{"formula": "rhombohedral YScO3", "sg": "R-3, No. 148", "xc": "a fit to the RPA's screening (on r2SCAN's bands)", "inverse range of the screening [Å⁻¹]": 1.44}
{"formula": "film of Pt3Te4(0001) on NaH(100)", "xc": "r2SCAN+rVV10", "shortest distance across [Å]": 3.23, "interface dipole [eV]": 0.592}